Calculated properties

| Formula | Symmetry | Case | Theory | Remark | Result |
|---|---|---|---|---|---|
| Ba2CaB2S6 | C2/m | - | LDA | doubtful: it includes the strain energy of another functional's geometry | heat of formation -1.49 eV/atom |
| MgYAl<sub>4</sub> | - | thin (100)-oriented layer, about 9 Å thick ({11-20} on the underlying hexagonal axes), with Ag for the outermost Mg | HSE06 | - | theoretical band gap 0.00 eV |
| NaScBi2O6 | R3 | neutral Sc-on-Bi antisite (site 2 of 2), 30-atom cell, from the pure elements | LDA | doubtful: it includes the strain energy of another functional's geometry | defect formation enthalpy ΔH<sub>f</sub> -5.40 eV |
| ScPd<sub>4</sub>Ga<sub>2</sub>Al(10-10) surface | R-3m | 6.3 Å film | PET-OMat-S (machine-learned potential) | - | γ<sub>surf</sub> 1.18 J/m^2 |